Computed values

Calculations on tetragonal AlGaIr2 [P4/mmm] with DFT-r2SCAN yield a 5d-projected local density of states at the Fermi level per eV per iridium atom of 0.36, a 4s-projected local density of states at the Fermi level per eV per gallium atom of 0.035, a 4p-projected local density of states at the Fermi level per eV per gallium atom of 0.079 and a 3p-projected local density of states at the Fermi level per eV per aluminum atom of 0.074. Calculations on rhombohedral InZr2S [R3m] with DFT-r2SCAN yield a cell volume per atom of 20.8 Å³/atom. With DFT-r2SCAN, we obtain for orthorhombic W3V13 [Amm2] a real permittivity ε′ at 633 nm of 2.9 and an imaginary part of the dielectric constant at a wavelength of 633 nm of 23. Calculations on orthorhombic MgK2Br3F [Immm] with r²SCAN+rVV10 yield a NN Mg–F separation of 1.97 angstrom, a NN Mg–Br separation of 2.67 angstrom and a NN K–Br separation of 3.24 angstrom.